Calculated properties

HSE06 hybrid DFT gives interstitial N in wurtzite AlN (space group P63mc) (charge +2, spin 1/2, about C1 symmetry, nucleus: Al with 4 N at 1.83 to 1.95 Å, 2.75 Å from the atom with the most spin) an e²qQ/h of ²⁷Al of 18.6 MHz, an EFG asymmetry parameter η of 0.14, a Voronoi spin population of the atom of 0.032 electrons, an atomic s spin population ρ$_{s}$ (PAW sphere) of 0.006 electrons, a p-projected spin magnetization within the atom's PAW sphere of 0.018 electrons and an integrated d spin density inside the atomic PAW sphere of 0.008 electrons.
DD-PBE0 on HSE06 geometries predicts that carbon substituting for oxygen (CO) in alpha-aluminum(III) oxide (charge 0, spin 1, about C2 symmetry, nucleus: Al with 5 O at 1.86 to 1.99 Å and 1 C at 1.94 Å, 1.94 Å from the atom with the most spin, mean of 2 alike) has an e²qQ/h of ²⁷Al of -10.5 MHz and a Voronoi spin population of the atom of 0.032 electrons.